Computed values

optB88-vdW//rev-vdW-DF2 gives Ru(tmm)(CO)3 adsorbed on Al/Ru-terminated RuAl(110) (tmm: trimethylenemethane) (remark: the same calculation in rev-vdW-DF2 missed its lab check on binding energies; a pose with a barely broken bond is lower; some starts fell apart, so it may be short-lived) a harmonic Gibbs free energy of adsorption at 10 Pa and 200 °C of -1.45 eV, a harmonic Gibbs free energy of adsorption at 10 Pa and 300 °C of -1.14 eV and a harmonic Gibbs free energy of adsorption at 10 Pa and 400 °C of -0.83 eV.

RPBE//rev-vdW-DF2 gives Al(CH₃)F₂ on Al-terminated NiAl(100) (remark: the same calculation in rev-vdW-DF2 missed its lab check on binding energies) a harmonic Gibbs free energy of adsorption at 10 Pa and 200 °C of -0.53 eV, a harmonic Gibbs free energy of adsorption at 10 Pa and 300 °C of -0.27 eV and a harmonic Gibbs free energy of adsorption at 10 Pa and 400 °C of -0.01 eV.